Computed values

hexagonal MoW$_7$Se$_{16}$ (space group P-6m2), W self-interstitial ($\mathrm{W_{i}}$) | r2SCAN+rVV10 with HSE06 band edges | no. of unpaired e⁻ (charge +3): 3 | no. of unpaired e⁻ (charge +2): 2 | no. of unpaired e⁻ (charge 0): 0.00 | no. of unpaired e⁻ (charge -1): 1 | no. of unpaired e⁻ (charge -2): 0.00
YAuS2 (space group R-3m), interstitial Au, in the growth that favours it most | r2SCAN+rVV10 with HSE06 band edges | energy of formation for net charge +2 with the electron chemical potential at the VBM: 0.59 eV | energy of formation for net charge +1 with the electron chemical potential at the VBM: -0.12 eV | energy of formation for net charge -1 with the electron chemical potential at the VBM: 3.61 eV
TiCu$_{0.75}$Ir$_{0.25}$Si (space group Pnma), randomly mixed alloy | DFT (r2SCAN) | mixing energy per atom (ΔE$_{mix}$): 0.3 meV atom⁻¹ | interaction parameter Ω: 0.004 eV per shared site | D$_{calc}$: 6.87 g/cc | volume expansion relative to Vegard's rule: 0.2 %
rhombohedral GeSb$_2$Se$_4$ (0001) (space group R-3m), Se termination above Sb, from the bulk band edges | r2SCAN+rVV10 | E$_{vac}$ − E$_{CBM}$: 4.73 eV
orthorhombic Cu$_2$SrS$_2$ (100) (space group Pnma), half a plane of Sr termination above S | DFT (r2SCAN) | surface energy γ: 0.81 J/m^2
CsN3O4 (space group Pca21), (110) surface, ending in NO over O, half a plane of N4O2 and Cs | DFT (r2SCAN) | surface energy γ: 0.16 J/m^2
Be2GeSiAs4 (space group I-4), (110) surface, ending in As over BeSi, from the bulk band edges | hybrid DFT (HSE06) | IP: 5.49 eV
antiperovskite Sr$_3$GeO (space group Pnma), substitutional N impurity at the Ge site ($\mathrm{N_{Ge}}$) | r2SCAN+rVV10 with HSE06 band edges | no. of unpaired e⁻ (charge +1): 0.00 | no. of unpaired e⁻ (charge 0): 1